DFT results

We ran hybrid DFT (HSE06) on CuAuGa2Te4 in Pc and found that its formation energy is -0.37 eV/atom.

When Hg2GaTe3I in P21, #4 (temperature: 300) is calculated with Boltzmann equation in r²SCAN+rVV10, the direction-averaged lattice thermal conductivity κ_L at 300 K from dispersion-corrected r2SCAN is 0.54 W m-1 K-1, the lowest principal lattice thermal conductivity at 300 K from the phonon Boltzmann equation with r2SCAN force constants is 0.47 W m-1 K-1, the lattice thermal conductivity anisotropy ratio κ_max/κ_min at 300 K (BTE, r2SCAN) is 1.42, the r2SCAN BTE mode-averaged phonon linewidth normalized by frequency at 300 K is 3.75 % and the r2SCAN BTE coherent share of κ_lat at 300 K is 10.92 %.